DFT results

According to DFT-r2SCAN, Al5Ga2P6As (space group R3m) has an electron effective mass m* of 0.34 m_0.

At the DFT-PBEsol level, monoclinic Li2GeO3 (space group Cc) shows an electron effective mass m* of 0.50 m_0.

According to HSE06+D3(BJ), C4H8N10O8 (space group P-1) (at 3 GPa) (remark: doubtful: the cell isn't fully relaxed) has an electron effective mass m* of 3.83 m_0.

According to DFT-PBEsol, tetragonal Hg3PbTe4 (space group I-42m) (remark: doubtful: the gap is so narrow that the bands may be inverted) has an electron effective mass m* of 0.18 m_0.

At the optB86b-vdW level, triclinic C16H22Br6F2Sb2Sn (space group P-1) (remark: doubtful) shows an electron effective mass m* of 2.13 m_0.

According to MS0, tetragonal CClN (space group I4mm) (pressure: 1.5 GPa) has an electron effective mass m* of 1.13 m_0.

According to DFT-r2SCAN, 2H-LiTaS2 (space group P63/mmc) (-1% uniaxial strain along [1-100]) (remark: doubtful) has an electron effective mass m* of 0.49 m_0.

According to DFT-r2SCAN, monoclinic Ga2ZnCu2S5 (space group Cm) has an electron effective mass m* of 0.18 m_0.

At the DFT-r2SCAN level, rutile SnO2 (space group P4_2/mnm) (-3% (100) biaxial strain) shows an electron effective mass m* of 0.24 m_0. As measured, unstrained SnO2 (rutile, P42/mnm) has an electron mass of 0.24 m_e.

According to DFT-r2SCAN, tetragonal NbHf2AlO8 (space group I-4m2) has an electron effective mass m* of 1.21 m_0.

According to SCAN, TlAlF6 (space group R-3) has an electron effective mass m* of 0.69 m_0.

According to DFT-HSE06, wurtzite ZnO (+1.2% (10-10) biaxial strain) has an electron effective mass m* of 0.24 m_0. In the lab, unstrained ZnO (wurtzite, P63mc) shows an electron mass of 0.24 m_e.

According to SOGGA11, monoclinic V2Sr3O8 (space group C2) (biaxially strained by +1.6% in the (001) plane, cell otherwise fixed) (remark: doubtful) has an electron effective mass m* of 2.59 m_0.

At the DFT-r2SCAN level, orthorhombic ZrCdTlKS4 (space group I222) shows an electron effective mass m* of 0.85 m_0.

According to HSE06+D3(BJ), monoclinic C26H16Se2 (space group P2/c) has an electron effective mass m* of 2.03 m_0.

At the rVV10 level, rhombohedral C4F6 (space group R-3m) (remark: doubtful) shows an electron effective mass m* of 6.83 m_0.

At the DFT-PBEsol level, B-Nb2O5 shows an electron effective mass m* of 1.22 m_0. In experiments on Nb2O5 (phase not stated), the electron mass is 3 m_e (density-of-states).

At the DFT (LDA) level, hexagonal GaP ([1-100]–[11-20] shear strain: +3.38%) (remark: doubtful) shows an electron effective mass m* of 0.33 m_0. When GaP (F-43m) is measured, the electron mass is 0.25 m_e (n-type, cyclotron mass, B along [100], pulsed-field cyclotron resonance).

According to DFT-r2SCAN, orthorhombic Zn2Be2STe3 (space group Pmm2) (pressure: 1 GPa) has an electron effective mass m* of 0.36 m_0.

At the DFT-r2SCAN level, monoclinic GaInRb2As2O (space group Cm) (pressure: 2 GPa) shows an electron effective mass m* of 0.30 m_0.

According to DFT-r2SCAN, rhombohedral AlLaS3 (space group R-3c) has an electron effective mass m* of 0.73 m_0.

At the HISS level, triclinic C10H8FNO2S (space group P-1) (remark: doubtful) shows an electron effective mass m* of 4.44 m_0.

At the r2SCAN+rVV10 level, triclinic SnC2N2Se2 (space group P-1) (pressure: 3 GPa) (remark: doubtful) shows an electron effective mass m* of 1.38 m_0.

According to GLLB-SC, orthorhombic PbSnLi8O8 (space group Amm2) has an electron effective mass m* of 0.71 m_0.

At the rev-vdW-DF2 level, In7GaSe4S4 (space group P3m1) (-1.5% uniaxial strain along [0001]) shows an electron effective mass m* of 0.09 m_0.

At the rVV10 level, CH4N2Se (space group P-421m) (+2% biaxial strain in the (001) plane) (remark: doubtful) shows an electron effective mass m* of 1.75 m_0.

At the DFT-r2SCAN level, monoclinic In2S3 (space group Cc) (-3% [010] uniaxial strain) shows an electron effective mass m* of 0.24 m_0.

At the DFT-r2SCAN level, triclinic GaInZnSe3Te (space group P1) (+2.4% axial strain along [100] at fixed cross-section) shows an electron effective mass m* of 0.15 m_0.

According to DFT-PBEsol, In2AlP2As (space group P3m1) (+1.6% biaxial strain in the (0001) plane) has an electron effective mass m* of 0.06 m_0.

At the HSE06+D3(BJ) level, monoclinic C2H8IN (space group C2/m) shows an electron effective mass m* of 0.77 m_0.

At the DFT-r2SCAN level, triclinic AgNaI6 (space group P-1) (+0.75% (001) biaxial strain) shows an electron effective mass m* of 1.31 m_0.

At the HSE06+D3(BJ) level, C9H5N (space group P-1) (remark: doubtful) shows an electron effective mass m* of 1.86 m_0.